First-principles data

- MgLaTl intermetallic (P-62m): WC average DOS within approximately ±0.4 eV of the Fermi level 0.512 states/eV per atom
- cubic molybdic oxide, neutral Cu at an interstitial site, calculated in a cell of 32 atoms: DFT-LDA average DOS within approximately ±0.4 eV of the Fermi level 0.251 states/eV per atom
- Na5C3N6 (Im-3m), O replacing C, site fraction 1/6: GGA-PBE (remark: doubtful) average DOS within approximately ±0.4 eV of the Fermi level 0.330 states/eV per atom
- WMoN2 (P63/mmc): GGA-PBEsol (remark: doubtful: the average over energy may be far from the value at the Fermi level itself, and can even change the other way) average DOS within approximately ±0.4 eV of the Fermi level 0.385 states/eV per atom
- InAg3O2 (indium silver oxide) (R-3m), Ni replacing In, site fraction 1/4: DFT-LDA average DOS within approximately ±0.4 eV of the Fermi level 0.245 states/eV per atom, spin polarization P close to the Fermi level -53.94 %, net spin magnetisation per cell 0.667 μB, highest spin moment of any atom 0.600 μB
- TaW3Se8 (tantalum tungsten selenide) (Pmm2), Bi replacing Se (site 2 of 4), x_Bi = 12.5%: PBE+D3(BJ) average DOS within approximately ±0.4 eV of the Fermi level 0.253 states/eV per atom
- hcp In (P63/mmc): r²SCAN average DOS within approximately ±0.4 eV of the Fermi level 0.455 states/eV per atom
- GeSi4C (Imm2), neutral H at an interstitial site, calculated in a cell of 30 atoms: DFT-LDA average DOS within approximately ±0.4 eV of the Fermi level 0.130 states/eV per atom
- Cu5AuSn2 intermetallic (Amm2), neutral Au vacancy, calculated in a cell of 32 atoms: r²SCAN average DOS within approximately ±0.4 eV of the Fermi level 0.277 states/eV per atom
- LaB5C (P4mm): GGA-PBE average DOS within approximately ±0.4 eV of the Fermi level 0.246 states/eV per atom
- Fe4MnB2Si (I4/mcm): DFT-LDA average DOS within approximately ±0.4 eV of the Fermi level 1.037 states/eV per atom, spin polarization P close to the Fermi level -18.93 %, highest spin moment of any atom 1.686 μB
- WRuIr2O8 (tungsten ruthenium iridium oxide) (Cmmm), neutral C at an interstitial site, calculated in a cell of 24 atoms: LAK average DOS within approximately ±0.4 eV of the Fermi level 0.263 states/eV per atom
- TiCoNi2Si2 (Pmc21), neutral Co vacancy, 24-atom cell: DFT-LDA average DOS within approximately ±0.4 eV of the Fermi level 0.758 states/eV per atom
- LiB2C4 (Amm2), neutral C vacancy (site 1 of 3), calculated in a cell of 28 atoms: WC average DOS within approximately ±0.4 eV of the Fermi level 0.095 states/eV per atom
- TaMoTeSe3, sheet: r²SCAN (remark: doubtful) average DOS within approximately ±0.4 eV of the Fermi level 0.445 states/eV per atom
- VMoC (vanadium molybdenum carbide) (I-4m2): r²SCAN average DOS within approximately ±0.4 eV of the Fermi level 0.717 states/eV per atom
- NbVN2 (niobium vanadium nitride) (Pmm2): WC (remark: doubtful: the average over energy may be far from the value at the Fermi level itself, and can even change the other way) average DOS within approximately ±0.4 eV of the Fermi level 0.197 states/eV per atom
- ordered Hf0.5Ti0.5W2 (F-43m), neutral Ti vacancy, calculated in a cell of 24 atoms: r²SCAN average DOS within approximately ±0.4 eV of the Fermi level 0.699 states/eV per atom
- Ti3Nb3Al2C4 (titanium niobium aluminum carbide) (P3m1), Sc replacing Ti (site 2 of 3), x_Sc = 16.7%: GGA-PBE average DOS within approximately ±0.4 eV of the Fermi level 0.324 states/eV per atom
- PtNi4Ti4GeSi2 (Pm): GGA-PBE (remark: doubtful: the average over energy may be far from the value at the Fermi level itself, and can even change the other way) average DOS within approximately ±0.4 eV of the Fermi level 0.722 states/eV per atom
- Ti2VPt intermetallic (Fm-3m), neutral Pt vacancy, calculated in a cell of 32 atoms: r²SCAN average DOS within approximately ±0.4 eV of the Fermi level 0.714 states/eV per atom, spin polarization P close to the Fermi level -54.23 %, net spin magnetisation per cell 11.4 μB, highest spin moment of any atom 2.105 μB
- Ti3WAl8 intermetallic (Amm2): GGA-PBE average DOS within approximately ±0.4 eV of the Fermi level 0.518 states/eV per atom
- LiMg14Sn (Amm2): PW91 average DOS within approximately ±0.4 eV of the Fermi level 0.404 states/eV per atom
- Pt3CuAl4 intermetallic (R3), Cd replacing Al (next to 2 Cu and 5 Pt), x_Cd = 25%: PW91 (remark: doubtful: the average over energy may be far from the value at the Fermi level itself, and can even change the other way) average DOS within approximately ±0.4 eV of the Fermi level 0.240 states/eV per atom
- NbW7C8 (Fm-3m): GGA-PBEsol average DOS within approximately ±0.4 eV of the Fermi level 0.473 states/eV per atom
- Hf2Zr2WC5 (hafnium zirconium tungsten carbide) (R-3m): r²SCAN average DOS within approximately ±0.4 eV of the Fermi level 0.206 states/eV per atom
- In2Al2Sb3N (Cmm2): GGA-PBEsol (remark: doubtful: this method may have relaxed the cell to another structure than the given one) average DOS within approximately ±0.4 eV of the Fermi level 0.271 states/eV per atom
- HfZrC2 (R-3m), Cl substituting for C, 1 in 32: GGA-PBEsol (remark: doubtful: the k-mesh, or the interpolation on it, may be too coarse) average DOS within approximately ±0.4 eV of the Fermi level 0.177 states/eV per atom
- Zr2Hf2CN3 (Imm2), neutral N vacancy (site 1 of 3), calculated in a cell of 32 atoms: GGA-PBEsol average DOS within approximately ±0.4 eV of the Fermi level 0.296 states/eV per atom
- CsCl-type CuSc: GGA-PBE average DOS within approximately ±0.4 eV of the Fermi level 0.821 states/eV per atom, directionally averaged bare plasma frequency 5.110 eV, mean ρ0 × λ over crystal directions 9.854 10⁻¹⁶ Ω m²
- metallic rhodium (Rh), neutral O at an interstitial site, calculated in a cell of 27 atoms: GGA-PBEsol average DOS within approximately ±0.4 eV of the Fermi level 1.298 states/eV per atom
- Ni16V6Si7 G-phase, Zn replacing Si (site 2 of 2), site fraction 1/7: optB86b-vdW average DOS within approximately ±0.4 eV of the Fermi level 0.974 states/eV per atom, spin polarization P close to the Fermi level 20.62 %, net spin magnetisation per cell 7.685 μB, highest spin moment of any atom 0.911 μB